* Al7P2As3Sb2 in R3m: PBEsol volume per atom 23.8 Å3/atom
* Fr2MoAgI6 in Fm-3m, No. 225: PBEsol (remark: without LO-TO splitting) highest-frequency Γ mode without LO–TO splitting 174 cm⁻¹
* PbCaS2 in R-3m, No. 166: r2SCAN average electron effective mass 0.30 m₀
* Ca2Ag2Al in Immm, No. 71: HSE06 calculated bandgap energy 0.00 eV
* Ti3TaIn2 in P4/mmm, at 7.5 GPa: r2SCAN length of lattice vector a 3.259 Å, cell length c 9.885 Å, mass density 8.765 g cm⁻³, mean nearest-neighbour (NN) spacing 2.810 Å, minimum distance from Ta to its nearest neighbors 2.745 Å, largest Ta–ligand distance in the first coordination shell 2.745 Å
* Sc3Se2S in Immm, No. 71, -1% [001] uniaxial strain: r2SCAN lowest Γ-point phonon frequency excluding acoustic modes (imaginary reported as negative) 96.98 cm⁻¹
* Zr6CN5 in R32, No. 155: PBEsol average DOS within approximately ±0.4 eV of the Fermi level 0.582 states/eV per atom, shear modulus (VRH average) 111.6 GPa, aggregate Young's modulus Y (VRH) 288.6 GPa, elastic stiffness c11 424.0 GPa, elastic stiffness c12 146.1 GPa, elastic stiffness c13 80.86 GPa
* MgCd3SeTe2S in Pm: MACE-MPA-0 (machine-learned potential) formation enthalpy -0.66 eV atom⁻¹
* Y2OsAgC in P4/mmm, No. 123: r2SCAN calculated bandgap energy 0.00 eV
* Sc3HfN4 in Cmmm, No. 65: HSE06 incompressibility 233 GPa
* Cd3Hg2S5 in I-4m2: HSE06 volume per atom 25.7 Å3/atom
* BiMoN3 in Pmc21: LDA hole effective mass (harmonic mean over directions) 0.463 m₀